## Si substituting for Co at the Σ3 (112)[1-10] symmetric tilt grain boundary in fluorite CoSi2, substituting for Co 3.2 Å from the boundary plane, one antisite atom per 1.04 nm²
r2SCAN results
remark: not checked against measurements
segregation energy from a substitutional site in bulk CoSi2 (negative if bound): 0.52 eV